Simulation summary

Compound; System; Functional; Remark; Result
oxygen interstitial near the heterointerface of an amorphous HfO2 film on amorphous Al2O3; interface 1, depth 1.8 Å into a-HfO2, CN(Al) = 2 and CN(O) = 1 for charge +2, CN(Al) = 4 for charge -2; DFT-r2SCAN; "one site in one model; one charge is only metastable; the glass itself may hold the carrier; the defect moves or rebonds away from this site; its depth differs with its charge; the same calculation in HSE06 missed its lab check"; "thermodynamic transition level ε(+2/0) relative to the valence band maximum of amorphous HfO2 -0.08 eV; thermodynamic transition level ε(+1/0) relative to the valence band maximum of amorphous HfO2 -0.18 eV"
C replacing Hf near the interface of an amorphous HfO2 layer on amorphous SiO2; within a-SiO2, 0.1 Å beyond interface 2, first shell of 7 O; DFT-HSE06; "one site in one model; a metastable level; includes a wider rearrangement of the stack; involves a charge at which the stack's own anions bond to each other; not converged with the cell's size; its depth differs with its charge; this method missed its lab check"; "thermodynamic transition level ε(+2/+1) relative to the valence band maximum of amorphous HfO2 1.54 eV; separation between the amorphous HfO2 conduction-band edge and the +2/+1 trap level, E_C − E_t 4.02 eV; thermodynamic transition level ε(+2/+1) relative to the valence band maximum of amorphous SiO2 2.00 eV; separation between the amorphous SiO2 conduction-band edge and the +2/+1 trap level, E_C − E_t 5.47 eV"